First-principles data

Heusler AlNbRu2 ((001)-plane biaxial strain: +1.5%) was studied in r2SCAN+D3(BJ), where its DOS within ~0.2 eV of EF equals 0.044 states/eV per atom, its ΔE vs. the undeformed cell equals 9.877 meV/atom and its average in-plane stress (tensile positive) equals 7.209 GPa.
kesterite Cu2ZnGeS4 (I-4) (+1.5% biaxial strain in the (110) plane) was studied in MACE-MPA-0+D3(BJ) (machine-learned potential), where its softest optical mode frequency at q = 0 (negative if unstable) equals 77.55 cm^-1.